[r2SCAN+rVV10] tungsten titanium molybdenum selenide (W2TiMoSe8) [No. 25] (remark: without LO-TO splitting): highest Γ-point phonon frequency = 333 cm⁻¹
[AM05] ordered Zr0.75Ti0.25O2 [No. 215], +1.6% equibiaxial strain in (001), other strain components zero: elastic strain energy = 8.084 meV atom⁻¹, average in-plane normal stress (+ tensile, − compressive) = 7.714 GPa
[PBEsol] cesium magnesium hydride (Cs2MgH4) [No. 139], uniaxial strain ∥ [100]: +1.6% (remark: without LO-TO splitting): highest Γ-point phonon frequency = 1034 cm⁻¹
[PBEsol] Ta4CN3 [No. 35]: Debye temperature derived from elastic moduli = 587.3 K
[N12] Hf-Zr-Au-Sn compound Hf3Zr3AuSn [No. 146]: E_f = -0.33 eV per atom
[HSE06] ZrAu2Ga [I4/mmm] (remark: doubtful: it includes the strain energy of another functional's geometry): E_f = -0.46 eV per atom
[MS-B86bl] Mg-Ga-Al compound MgGaAl [No. 107]: E_f = -0.04 eV per atom
[r2SCAN+SOC] Mg-Ni-In compound MgNi2In [No. 123]: density of electronic states g(E) within roughly 0.2 eV on either side of the Fermi level = 0.593 states/eV per atom, mean magnitude of the group velocity on the Fermi surface = 4.887 10⁵ m/s